Simulation summary

Compound & System & Method & Remark & IR intensity per cell with the field normal to the surface [km/mol] \\
\hline
bare Si(100), with buckled dimers (p(2×2)) & band of the N-C stretch of CH3 bonded to N (mixed with the N-C stretch of CH2 bonded to C and N; rock of CH3 bonded to N; the higher in wavenumber of 2 such; one mode per cell) at the reacting site after the step Hf(NEtMe)4 → Hf(NEtMe)3* + NEtMe*, 1.2 nm² cell & GGA-PBEsol & not checked against measurements; the product may have lower forms & 0.0 \\
(0001) surface of β-Si$_{3}$N$_{4}$ bearing 6.0 NH$_{2}$ and 6.0 NH per square nanometer & band of the C-C stretch of CH bonded to two C and Hf (the lower in wavenumber of 2 such; one mode per cell) at the reacting site after the step N-H* + HfCp(NMe2)3 → N-Hf(C5H5)(NMe2)2* + HNMe2, 1.5 nm² cell & GGA-PBEsol & not checked against measurements; the product may have lower forms & 0.5 \\
amorphous SiO$_{2}$ with 4.1 OH/nm² & band of the O-H stretch of hydrogen-bonded OH bonded to Si (the highest in wavenumber of 3 such; one mode per cell) at the reacting site after the step O-H* + SiMe3(NEt2) → O-SiMe2(NEt2)* + CH4, 1.5 nm² cell & r²SCAN+rVV10 & not checked against measurements; one small patch, and a learned potential made the glass; the product may have lower forms & 13 \\
Mo(110) (clean) & band of the C-H stretch of CH bonded to two C and three Mo (mixed with the C-H stretch of CH bonded to two C, Mo and Pt; the higher in wavenumber of 2 such; one mode per cell) at the reacting site after the step Pt(MeCp)Me3 → Pt(MeCp)Me2* + Me*, 1.1 nm² cell & rev-vdW-DF2 & not checked against measurements; other bonds also changed, which the equation doesn't show; the product may have lower forms & 0.0 \\